Simulation summary

- free-standing (111) slab of polar orthorhombic (Pca21) Hf₀.₅Zr₀.₅O₂ with 5 cation layers, polar axis c, Hf and Zr in alternate planes, with 4 HF taken up on each face per 45 Å² cell: r²SCAN+rVV10 (remark: not checked against measurements) mean bond length of F bound to 1 cation (at the polarization's positive face) 2.06 Å, mean Bader charge of F bound to 1 cation (at the polarization's positive face) -0.78 e, average bond length of 2-fold coordinated F at the positive polar surface 2.15 Å, average Bader charge on F atoms bonded to 2 cations at the positively polarized surface -0.78 e, average bond length of 3-fold coordinated F at the positive polar surface 2.31 Å, average Bader charge on F atoms bonded to 3 cations at the positively polarized surface -0.80 e
- free-standing (100) slab of polar orthorhombic (Pca21) HfO₂ with 8 cation layers, polar axis c, with 2 × (O replaced by 2 F) on each face per 25 Å² cell: r²SCAN+rVV10 (remark: not checked against measurements) average bond length of surface F bonded to 1 cation 1.90 Å, average Bader charge q(F) at surface sites with 1 nearest-neighbour cation -0.66 e, average bond length of 2-fold coordinated surface F 2.09 Å, average Bader charge on surface F atoms bonded to 2 cations -0.73 e, average bond length of 3-fold coordinated surface O 2.11 Å, average Bader charge on surface O atoms bonded to 3 cations -1.32 e